We ran r2SCAN on AuPd3Fe2 [P4/mmm, no. 123] and found that its magnetization is 0.97 T and its spin polarization at EF is -65 %.
When Ta2NiMg2O8 [C2/c, no. 15] is calculated with r2SCAN+U, the magnetization is 0.16 T.
We ran r2SCAN+rVV10 on CeCsSiSe4 [P212121, no. 19] and found that its magnetization is 0.054 T.
When NiFe2Ta [P4/mmm, no. 123] is calculated with r2SCAN, the magnetization is 0.67 T and the spin polarization at EF is -92 %.